Simulation summary

monoclinic KLiMgS2 (space group C2/m, monoclinic); r2SCAN+SOC; valence spin splitting: 0.00 meV; valence spin splitting coefficient α: 0.00 eV Å; conduction spin splitting: 0.00 meV; conduction spin splitting coefficient α: 0.00 eV Å
monoclinic Sr4Mg3Ir2 (space group C2/m, monoclinic); r²SCAN; plasma frequency: 2.56 eV; rms Fermi velocity: 3.70 ×10⁵ m/s; resistivity times mean free path: 29.9 ×10⁻¹⁶ Ω m²; lowest plasma frequency: 2.22 eV; highest plasma frequency: 2.78 eV; resistivity times mean free path along best axis: 24.8 ×10⁻¹⁶ Ω m²
cubic Ni4SnSe8 (space group F-43m, cubic); r²SCAN; formation energy: -0.28 eV per atom
monoclinic BaMg2F8 (space group C2/m, monoclinic); r²SCAN; formation energy: -3.18 eV per atom
orthorhombic C11H16O3 (space group C2221, orthorhombic); r2SCAN+rVV10; bulk modulus: 14 GPa
monoclinic CsInCl2 (space group C2/m, monoclinic); r2SCAN+rVV10; formation energy: -1.64 eV per atom
tetragonal BaCdI4 (space group I41/amd, tetragonal); r2SCAN+rVV10; energy above hull: 87 meV/atom; cohesive energy: 2.88 eV/atom; density: 4.28 g/cm³; formation energy with spin-orbit coupling: -1.300 eV/atom
tetragonal ScZrCr4 (space group I-4m2, tetragonal); r²SCAN; mean interband ε2 from 800 to 2500 nm: 34
monoclinic Cu2HfSeS2 (space group C2/m, monoclinic); r²SCAN; distance to the next valence band: 0.01 eV
monoclinic Y4AuTe2Se (space group P2/m, monoclinic); r2SCAN+rVV10; plasma frequency: 2.66 eV; rms Fermi velocity: 3.59 ×10⁵ m/s; resistivity times mean free path: 27.7 ×10⁻¹⁶ Ω m²; lowest plasma frequency: 2.21 eV; highest plasma frequency: 2.89 eV; resistivity times mean free path along best axis: 22.6 ×10⁻¹⁶ Ω m²
monoclinic Ta3Nb4Au2 (space group C2/m, monoclinic); r²SCAN; plasma frequency: 3.64 eV; rms Fermi velocity: 3.29 ×10⁵ m/s; resistivity times mean free path: 13.3 ×10⁻¹⁶ Ω m²; lowest plasma frequency: 3.19 eV; highest plasma frequency: 4.30 eV; resistivity times mean free path along best axis: 9.84 ×10⁻¹⁶ Ω m²
orthorhombic ordered CdTe0.75S0.25 (space group Pmn21, orthorhombic); r2SCAN+SOC; valence spin splitting: 0.00 meV; valence spin splitting coefficient α: 0.10 eV Å; conduction spin splitting: 0.00 meV
monoclinic La3In3Al (space group C2/m, monoclinic); r²SCAN; states at the Fermi level: 0.51 per eV per atom
monoclinic KPuCl5 (space group C2/c, monoclinic); r2SCAN+U; energy above hull: 39 meV/atom; density: 3.17 g/cm³
tetragonal VCoNi2 (space group I-4m2, tetragonal); r²SCAN; states at the Fermi level per eV per atom of its element (V 3d): 0.65; states at the Fermi level per eV per atom of its element (Co 3d): 0.57; states at the Fermi level per eV per atom of its element (Ni 3d): 0.62
rhombohedral HfTa2Fe9 (space group R-3m, rhombohedral); r²SCAN; elastic constant (C11): 337 GPa; elastic constant (C12): 117 GPa; elastic constant (C13): 101 GPa; elastic constant (C33): 331 GPa; elastic constant (C44): 89.6 GPa; elastic constant (C14): 10.8 GPa
tetragonal CFTSe (space group I-42m, tetragonal); r²SCAN; electron mass (in the ab plane): 0.49 m_e; electron mass (along c): 7.8 m_e
AlH3 (space group Fd-3m); r²SCAN; quadrupole coupling size (H): 0.088 MHz; highest NQR line (H): 0.070 MHz
cubic NbV4In (space group F-43m, cubic); r²SCAN; unscreened plasma energy of free electrons: 3.37 eV; lowest plasmon: 18.66 eV; plasmonic quality −ε1/ε2 at 633 nm: 0.10; sunlight absorbed by an opaque piece: 36 %; daylight through a 10 nm film: 19 %; mean interband ε2 from 800 to 2500 nm: 60
rhombohedral Ba2PdPuO6 (space group R-3, rhombohedral); r2SCAN+U; field gradient Vzz (Ba): 1.08 ×10²¹ V/m²; field gradient's asymmetry (Ba): 0.01; quadrupole coupling size (Ba): 6.19 MHz; highest NQR line (Ba): 3.09 MHz; field gradient Vzz (O): 10.5 ×10²¹ V/m²; field gradient's asymmetry (O): 0.08
orthorhombic calcium pyroniobate (space group Cmc21, orthorhombic); r²SCAN; elastic constant (C11): 289 GPa; elastic constant (C12): 63.6 GPa; elastic constant (C13): 116 GPa; elastic constant (C22): 148 GPa; elastic constant (C23): 57.4 GPa; elastic constant (C33): 194 GPa
monoclinic Gd2Ti4O11 (space group C2/c, monoclinic); r²SCAN; mean Bader basin volume (Gd): 14.3 Å³; mean Bader basin volume (Ti): 7.0 Å³; mean Bader basin volume (O): 13.2 Å³
rhombohedral CsNpBr6 (space group R-3m, rhombohedral); r2SCAN+U; band centre from the valence band top (filled shells, Br 4p): -1.46 eV
rhombohedral V2GaN (space group R3m, rhombohedral); r²SCAN; quadrupole coupling size (N): 0.101 MHz; highest NQR line (N): 0.077 MHz
rhombohedral AuSnSe2 (space group R-3m, rhombohedral); r²SCAN; nearest neighbours (Au–Se): 2.79 Å; nearest neighbours (Sn–Se): 2.88 Å
cubic CeRu4P12 (space group Im-3, cubic); r²SCAN; bulk over shear modulus: 1.46; longitudinal sound speed: 7.58 km/s; transverse sound speed: 4.54 km/s; mean sound speed: 5.02 km/s; Debye temperature: 600 K; minimum lattice thermal conductivity: 1.5 W/(m K)
RhIrGa4 (space group I41/amd); r²SCAN; reflectance (450 nm): 48 %; reflectance (550 nm): 56 %; reflectance (633 nm): 67 %; reflectance (650 nm): 71 %
trigonal Ca3Cd2Ga (space group P-3m1, trigonal); r²SCAN; formation energy: -0.41 eV per atom
hexagonal Sc2S (space group P63/mmc, hexagonal); r²SCAN; states at the Fermi level: 0.67 per eV per atom
monoclinic Sr2LaYS4 (space group P2/m, monoclinic); r2SCAN+rVV10; resistivity times mean free path along worst axis: 24.6 ×10⁻¹⁶ Ω m²
monoclinic C18H16BNO4 (space group Cc, monoclinic); r2SCAN+rVV10; quadrupole coupling size (N): 1.06 MHz; highest NQR line (N): 0.924 MHz
tetragonal Sc2MgMnC (space group P4/mmm, tetragonal); r²SCAN (remark: With all its spins parallel, the crystal lies 261 meV per spin above this order in r2SCAN, which is far more than in the model. So its spins don't follow the model, and none of these values can be relied on); Neel temperature: 851 K; mean field temperature: 1280 K; Curie Weiss temperature: 292 K; magnon bandwidth: 403 meV; fastest magnon speed: 73 km/s